First-principles data

Within HSE06, the Cl–Ta complex (ClO–TaZr) in monoclinic zirconium(IV) oxide (charge +1, spin 1/2, on the O site with 3 Zr at a mean 2.09 Å, about C1 symmetry, nucleus: Ta with 6 O at 2.03 to 2.20 Å and 1 Cl at 2.37 Å, part of the defect and with the most spin) (remark: transition-metal guests' couplings missed their lab check; much of the isotropic part may be the PAW potential's error; the PAW potential made test molecules' isotropic parts too large; the orbital term is left out, and may be large; the isotropic part lacks core polarization; in a test radical the isotropic part was over 25% off the all-electron value) is found to have an A(¹⁸¹Ta) principal component (smallest in magnitude) of -316 MHz, a ¹⁸¹Ta hyperfine matrix eigenvalue with the middle absolute value of -417 MHz and a ¹⁸¹Ta A-tensor principal component with the largest absolute value of -518 MHz. Within optB86b-vdW on r2SCAN geometries, Ge diffusing interstitially in trimolybdenum silicide [Pm-3n] (remark: not checked against measurements; a lower path may be missing) is found to have a barrier to long-range 3D migration of 1.12 eV and a highest saddle-point energy along the Ge diffusion path relative to bulk Ge of 7.28 eV. Br diffusing interstitially in rhombohedral perovskite lanthanum aluminium oxide (path: the lowest for long-range travel, charge -1) was studied in HSE06 (remark: an unconfirmed saddle; not checked against measurements), where its Em equals 1.43 eV. The reaction O-H* + SnMe(NMe2)3 → O-SnMe(NMe2)2* + HNMe2 (first ligand exchange) on hydroxylated bixbyite In2O3(111), with 3.4 bridging OH per nm² (1.78 nm² cell) was studied in r2SCAN+rVV10 (remark: the saddle may be that of another motion), where its ZPVE correction to the energy barrier, referenced to an intermediate equals 0.00 eV and its ZPE contribution to the saddle-point energy relative to the separated reactants equals 0.03 eV. Sr on the Ga site (SrGa) in monoclinic gallium sesquioxide (charge +1, spin 1, on the Ga site with 6 O at a mean 2.00 Å, about Cs symmetry, nucleus: Ga with 6 O at 1.93 to 2.07 Å, 2.07 Å from the atom with the most spin, mean of 2 alike) was studied in PBEsol on HSE06 geometries (remark: a lower, rearranged state exists), where its ⁶⁹Ga nuclear quadrupole coupling eQV_zz/h equals 11.8 MHz and its atomic spin population (Voronoi partitioning) equals -0.002 electrons. Within r2SCAN, As on the O site (AsO) in corundum (aluminum(III) oxide) (M_tot = 0 μ_B at q = +3, M_tot = 1 μ_B at q = +2, metastable state at q = +2) (remark: it has rearranged away from the named sites; one charge is never the lowest (negative U); such values missed their lab check) is found to have a relaxation energy in charge state +3, from the equilibrium geometry of charge state +2 of 1.87 eV, a mean number of phonons emitted (Huang–Rhys factor) on relaxing in charge state +3 from the charge +2 geometry of 50, a 1D effective phonon energy ħΩ, charge +3, +3/+2 CCD of 32 meV, a relaxation energy in charge state +2, from the equilibrium geometry of charge state +3 of 1.81 eV, a mean number of phonons emitted (Huang–Rhys factor) on relaxing in charge state +2 from the charge +3 geometry of 54 and a 1D effective phonon energy ħΩ, charge +2, +3/+2 CCD of 28 meV. Within HSE06 ΔSCF on r2SCAN+rVV10 geometries, an O atom (bonded to H and C; donating an H bond to N) of intact adsorbed acetylacetone (enol) on clean (10-10)-oriented GaN surface (adsorbed at an areal density of 1.01/nm²) (remark: its lab check passed, but had no case like this; at best metastable, as a reacted form is lower) is found to have a BE(O 1s) relative to E_vac of the surface prior to adsorption (single-line experimental calibration) of 536.49 eV. Within TASK, Ge on Si's site near the interface of SiO2 on Si0.75Ge0.25(001) strained to Si (1.6 Å into the amorphous SiO2 from interface 2, at a site bonded to 4 O) (remark: one site in one model; shallow levels aren't counted) is found to have a stable charge state q for EF anywhere in the Si0.75Ge0.25 band gap of 0.00 e. Within RPBE//r2SCAN+rVV10, the etch step (*O)2SiCl2 + HCl(g) + H2O(g) → (*O)SiCl3 + *OH + H2O(g) (HCl breaking the Si-O back bond, with H2O as the proton's relay; once the site has reacted with 1 HCl) on amorphous SiO2 with 4.1 OH per nm² (at the Si that starts bonded to O at 1.60, O at 1.61, Cl at 2.02 and Cl at 2.04 Å, whose 1.61 Å bond breaks, 1.45 nm² cell) (remark: not checked against measurements; a proton is already shared or passed in the adsorbed state; one patch of a glass that a learned potential made; one site of one small amorphous model; the surface is metastable, as it has a lower form) is found to have a coadsorption energy E_coads of both reactant molecules (negative = bound) of -0.38 eV. A Ga atom (bonded to 4 O; to 5 O without the defect; 2.64 Å from the defect) at interstitial H (charge +1; as a hydroxyl; nearest metals Ga at 2.3 Å, Ga at 2.6 Å, In at 2.7 Å, Zn at 3.2 Å and In at 3.2 Å) in amorphous In-Ga-Zn-O (In:Ga:Zn = 4:1:1) was studied in r2SCAN (remark: not checked against measurements; a learned potential made the glass; without the cell's charged background, about 0.2 eV higher per unit of positive charge; with the core hole its sign may differ), where its initial-state Ga 1s core-level shift (CLS) from the mean Ga binding energy in the defect-free film equals -0.28 eV and its Ga 1s BE shift (initial state only, same atom, defective minus pristine) equals 0.00 eV. Within LAK on r2SCAN geometries, an O atom (bonded to 1 In, 1 Ga and 1 Zn; 3.51 Å from the defect) at interstitial H (charge -1; as a hydroxyl; nearest metals Zn at 2.5 Å, In at 2.5 Å, Zn at 2.5 Å, In at 2.6 Å and Zn at 2.6 Å) in amorphous InGaZnO4 (cooled at 3 K/ps) (remark: such values missed their lab check; a learned potential made the glass; it may ionize in a larger cell; metals trap two of the electrons, and in HSE06 such forms are almost never as stable as charge +1; includes a lasting rearrangement of the glass) is found to have an oxygen-17 quadrupolar coupling C_Q of 5.02 MHz. Within HSE06 on r2SCAN geometries, an In atom (neighbours O at 2.16, 2.22, 2.29, 2.30 and 2.36 Å; H at 1.80 Å; nearest metal In at 3.29 Å; 1.8 Å from the defect) at interstitial H (charge -1; as H on metal; nearest metals In at 1.8 Å, In at 2.2 Å, In at 2.8 Å, Ga at 3.6 Å and In at 3.6 Å) in amorphous In-Ga-Zn oxide (In:Ga:Zn = 3:1:1) (remark: such values missed their lab check, which had only other elements; a learned potential made the glass; the structure isn't a minimum in HSE06; usually not the lowest form at this charge; includes a lasting rearrangement of the glass) is found to have a nuclear quadrupole interaction constant C_Q(¹¹⁵In) of -338 MHz and an EFG asymmetry parameter η of 0.55. A neutral Sb atom on N's site in clean InN(0001)-2×2 with In adatoms (1.30 nm² cell) was studied in r2SCAN+rVV10 (remark: this method missed its lab check; includes a rearrangement of the surface; its electronic state is in doubt), where its segregation energy from the 6th to the 2nd atomic layer, negative if favorable equals -2.13 eV. An O atom (bonded to 2 Si at 1.63 to 1.64 Å with an angle of 135°; 2.8 Å from the defect's centre; 4.4 Å into the amorphous Si4O5N2 from the other interface) at an O vacancy (charge 0; 4.2 Å into the amorphous Si4O5N2 from the interface) in a stack of Si4O5N2-covered Si(001) was studied in r2SCAN ΔSCF on HSE06 geometries (remark: atoms' shifts narrowly missed their lab check; one small model of the interface), where its O 1s core-level shift relative to the same atom in the defect-free structure equals 0.04 eV. Within binary-encounter-Bethe (BEB) theory on G0W0 levels//ωB97X-D3(BJ), gaseous PH(CF3) (name: hydrido(trifluoromethyl)phosphorus) (remark: this method missed its lab check) is found to have a maximum of the total ionization cross section σ_ion(E) for electron collisions of 8.49 Å². Within r2SCAN, an O atom (bonded to 4 Zn; 3.98 Å from the defect) at an O vacancy holding two H (charge +2; as one H on metal and a hydroxyl; the missing O was bonded to 1 Ga and 3 Zn; nearest metals Ga at 1.8 Å, Zn at 1.9 Å, Zn at 2.5 Å, Ga at 3.2 Å and Zn at 3.2 Å) in amorphous Ga-Zn oxide (Ga:Zn = 1:5) (remark: not checked against measurements; a learned potential made the glass; without the cell's charged background, about 0.2 eV higher per unit of positive charge; with the core hole its sign may differ) is found to have an initial-state O 1s core-level shift (CLS) from the mean O binding energy in the defect-free film of -0.16 eV and an O 1s BE shift (initial state only, same atom, defective minus pristine) of 0.10 eV. the reaction Mo(NH3)(PF3)* → Mo(PF3)* + NH3* on Mo/N-terminated β-Mo2N(001) was studied in RPBE//rev-vdW-DF2 (remark: this method puts whole depositions too far uphill; the program warned about an electronic state), where its ΔrE for separately adsorbed species equals -0.07 eV. Within r2SCAN-D4/SMD//B3LYP-D4, the aqueous cleavage of the Si-O bond of Si(OH)3-OH by water (helped by ethylenediamine) (3 additional explicit water molecules, 1 M etchant, associative pathway, not the lowest path found) (remark: this method missed its lab check) is found to have a Gibbs free energy of activation ΔG‡ at 25 °C for the greatest climb from the reactants or any previously reached minimum of 56.5 kJ mol⁻¹. Within PBEsol + harmonic transition-state theory on rescaled r2SCAN geometries and vibrations, C migration by the interstitial mechanism in TiN [Fm-3m] (at rest C takes a site of N and pushes that atom out) (remark: not checked against measurements; a lower path may have been missed; most of the impurity would be trapped at vacancies, so a measured diffusivity would be lower) is found to have a log10 diffusivity (m²/s, T = 100 °C) of -27.5, a log10 diffusivity (m²/s, T = 400 °C) of -18.3, a log10 diffusivity (m²/s, T = 800 °C) of -14.1, an apparent activation energy of the diffusion coefficient at 400 °C of 1.52 eV and a common logarithm of the diffusion frequency factor D₀ in m²/s at 400 °C of -6.9. Within r2SCAN+rVV10, Eu-doped polar orthorhombic HfO2 (Pca2₁) with Eu on 6.25% of cation sites and charge-compensating vacancies on 1.56% of O sites (stress-free, one SQS (Hf30Eu2O63), homogeneous switching, polar layers become spacers and spacers become polar) is found to have a mean anion–cation relative displacement of 0.537 Å and a mean effective charge of an anion over its switching displacement of -1.94 e. Within HSE06, a vacant O site with 2 N occupying 2 adjacent O sites, near the amorphous HfO2/amorphous In2O3 interface (in the amorphous In2O3, 1.3 Å away from interface 1) (remark: one site in one model; the defect moves or rebonds away from this site) is found to have a total spin magnetization in charge state +6 of 0.00 Bohr magnetons. Within r2SCAN, an O atom (bonded to 2 In and 1 Ga; 2.75 Å from the defect) at interstitial H (charge -1; as H on metal; nearest metals Ga at 1.7 Å, In at 1.9 Å, Ga at 3.0 Å, In at 3.2 Å and In at 3.4 Å) in a-InGaO (In:Ga = 2:1) (remark: such values missed their lab check; a learned potential made the glass; the structure isn't a minimum in HSE06; usually not the lowest form at this charge) is found to have an oxygen-17 quadrupolar coupling C_Q of 5.63 MHz and an EFG asymmetry parameter η of 0.76. P migration by the interstitial mechanism in Ni3Al [Pm-3m] (on the way P takes a site of Ni and pushes that atom out, at the highest saddle for diffusion in three dimensions, P next to 5 Ni and 2 Al, host Ni displaced off the lattice sites) was studied in r2SCAN (remark: run without spin, though r2SCAN would give the crystal moments), where its lower P vibrational frequency ħω normal to the jump path in a rigid host lattice equals 34 meV and its higher P vibrational frequency ħω normal to the jump path in a rigid host lattice equals 50 meV. Ru [Fm-3m] (under a constant hydrostatic pressure of 8 GPa, in shear on (111) along [11-2], other stresses relaxed, stress and strain counted from the hydrostatic state) was studied in r2SCAN (remark: past the first instability in r2SCAN), where its normal strain εn across the shear plane at γ = 10.5% equals 0.4 %, its normal strain εn across the shear plane at γ = 14% equals 0.8 %, its normal strain εn across the shear plane at γ = 17.5% equals 1.2 %, its normal strain εn across the shear plane at γ = 21% equals 1.7 % and its normal strain εn across the shear plane at γ = 24.5% equals 2.1 %.